Computed values

When MoCl5 adsorbed on a full inhibitor layer of butanethiol (bound by BuSH + OH* → C4H9S* + H2O; 5.6 per nm²), less one molecule per cell, on Cu2O(100) with 5.6 bridging OH per nm² (a model of copper's native oxide) (1.43 nm² cell) is calculated with r2SCAN+rVV10 (remark: not checked against measurements), the molecular adsorption energy (negative if bound) is -1.71 eV.
We ran HSE on Er on the C site in 4H-carborundum (at the 2a Wyckoff position with 4 Si nearest neighbours, average distance 1.89 Å) (remark: the host's gap may be too narrow; not checked against measurements; 4f levels left out) and found that its (+/−) thermodynamic transition level above the valence band edge is 2.55 eV and its (+/−) thermodynamic transition level below the conduction band edge is 0.59 eV.
We ran ωB97M-V//ωB97X-D3(BJ) on the gas-phase dissociation SiBr2I2⁻ → SiBrI2 + Br⁻ (remark: not checked against measurements) and found that its 0 K dissociation energy is 2.04 eV.
When an In atom (bonded to 6 O; 2.70 Å from the defect) at an O vacancy holding two H (charge +2; as one H on metal and a hydroxyl; the missing O was bonded to 2 Ga and 1 Zn; nearest metals Ga at 1.7 Å, Zn at 1.9 Å, Ga at 2.5 Å, Ga at 3.1 Å and In at 3.5 Å) in non-crystalline In–Ga–Zn oxide with [In]:[Ga]:[Zn] = 1:3:2 is calculated with r²SCAN (remark: such values missed their lab check, which had only other elements; a learned potential made the glass), the C_Q(¹¹⁵In) is 273 MHz and the electric field gradient asymmetry parameter is 0.35.
We ran HSE on amorphous SnO2 (remark: a learned potential made the glass; not checked against measurements) and found that its electron effective mass (mean) is 0.244 m0.
When a surface Ti atom (bonded to 5 N, and to Cl of the adsorbate; level with the adsorbate-free surface's top heavy atom; one of 4 alike) beside intact adsorbed TaCl5 on clean TiN(100) (surface concentration Γ = 0.86 nm⁻²) is calculated with r2SCAN ΔSCF on r2SCAN+rVV10 geometries (remark: its lab check passed, but had no case like this), the ΔBE(Ti 2p3/2) vs. the substrate peak is 0.20 eV, the Ti 2p3/2 BE shift from the substrate line (initial-state part only) is 0.25 eV and the final-state term of ΔEB(Ti 2p3/2) relative to the substrate peak is -0.05 eV.
We ran transition-state theory on ωB97M-V//PBE0-D3(BJ) with Lindemann falloff on the gas-phase reaction SiCl2(CH3)2 → SiCl(CH2)(CH3) + HCl (remark: this method missed its lab check on main-group rates; the saddle lies below the separated products) and found that its log₁₀ of the unimolecular rate constant k_uni (s⁻¹) at 300 °C in 100 Pa of N2 is -15.9.
We ran rev-vdW-DF2 on an adlayer of vtms on Al-terminated θ-CuAl2(001) (1.83 nm² cell, vtms: vinyltrimethylsilane, SiC5H12) (remark: the surface itself rearranges; a forced packing, past saturation) and found that its work function at a coverage of 3.3 per nm² is 3.85 eV, its Bader net charge per adsorbed species (mean) at 3.3/nm² is -1.40 e, its work function at a coverage of 3.8 per nm² is 4.09 eV, its Bader net charge per adsorbed species (mean) at 3.8/nm² is -1.34 e and its work function at a coverage of 4.4 per nm² is 3.92 eV.
When the gas-phase reaction Fe(CO)4(py) → Fe(CO)3(py) + CO (py: pyridine) is calculated with a collision-limit estimate on CCSD(T)//PBE0-D3(BJ) (remark: not checked against measurements; a ground state's spin is unsure; a large T1 diagnostic), the maximum possible log10 k∞ at 200 °C, k∞ in s⁻¹ is 5.1, the maximum possible log10 k∞ at 300 °C, k∞ in s⁻¹ is 7.6 and the maximum possible log10 k∞ at 400 °C, k∞ in s⁻¹ is 9.4.
We ran r2SCAN+rVV10 on the reaction HF(g) → HF(surface, split or whole) on fluorinated wurtzite ZnO(0001), with 5.6 bridging F per nm², after adsorbing 5.5 HF per nm² (1.08 nm² cell) (remark: not checked against measurements; a rebuilt layer, which a real surface needn't reach; the polar slab has an unscreened field) and found that its integral reaction energy at this coverage, averaged from zero coverage is -1.63 eV and its avg. reaction energy, initial coverage 3.7 nm⁻², final coverage as stated is -1.74 eV.
We ran rev-vdW-DF2 on Ru(CH2CHCHCH)(PhEt) adsorbed on Ru(10-11) (PhEt: ethylbenzene) and found that its d_min(Ru_ads-Ru_surf) is 2.46 Å, its d_min(C–Ru), adsorbate C to surface Ru is 2.13 Å, its maximum C-C bond length within the adsorbate is 1.53 Å, its longest Ru–C bond in the adsorbed species is 2.32 Å and its d_C–H of the adsorbed species is 1.14 Å.
When a vacancy–Ti defect pair (Vac_Ga–Ti_Ga) in monoclinic gallia (charge 0, spin 1, on the Ga site with 4 O at a mean 1.84 Å and the Ga site with 4 O at a mean 1.84 Å, about C2h symmetry, nucleus: Ti with 6 O at 1.96 to 1.97 Å, part of the defect, 3.71 Å from the atom with the most spin) is calculated with r2SCAN on HSE06 geometries (remark: not checked against measurements; the sign means little, as η is near 1), the ⁴⁷Ti quadrupolar coupling constant is -19.6 MHz.